First-principles data

* RuAgZnSn [F-43m], at the lattice parameters of RuRhZnSn: r2SCAN calculated band-gap energy 0.00 eV